formula  symmetry  theory  result
Fr2RbLuF6  Fm-3m, no. 225  r²SCAN  computed direct band gap 5.66 eV; computed band gap with SOC 5.02 eV; computed smallest same-k valence-to-conduction gap with SOC 5.02 eV
Mo4SiB  P4/mcc, no. 124  r²SCAN  unscreened Drude plasma frequency ħω_p 4.88 eV; minimum unscreened plasma energy over polarizations 3.95 eV; lowest plasmon energy ħω_pl 23.74 eV; −ε′/ε″ (633 nm) 0.00; opaque-surface solar absorptance α_sol 37 %; T_vis of a 10 nm film 17 %
Ce4O4Br3Cl  Amm2, no. 38  r2SCAN+rVV10  electron effective mass m* 2.00 m_e
BaIrAl2  R-3m, no. 166  r²SCAN  number of electrons in occupied 5p states per Ba atom 6.0; barium 5p band centre (filled states only, Fermi level at zero) -14.03 eV; number of electrons in occupied 5d states per Ir atom 8.3; iridium 5d band centre (filled states only, Fermi level at zero) -2.66 eV; number of electrons in occupied 3p states per Al atom 2.4; aluminum 3p band centre (filled states only, Fermi level at zero) -3.07 eV
CaMgPd2Ga2  P-3m1, no. 164  r²SCAN  enthalpy of formation -0.70 eV/atom
Mg14SiBi  P-6m2, no. 187  r²SCAN  L* (CIELAB colour) 93; CIE 1976 a* coordinate -1; CIE b* 0.00; CIELAB chroma C* 1
Sr3Ni4Cu2P6  Immm  r²SCAN  real relative permittivity (n² − k²) at 633 nm -1.6; dielectric loss factor ε″ at 633 nm wavelength 7.9
Y3Ir2PtSn3  P-62m, no. 189  r²SCAN  resistivity–mean free path product along the worst axis 39.2 ×10⁻¹⁶ Ω m²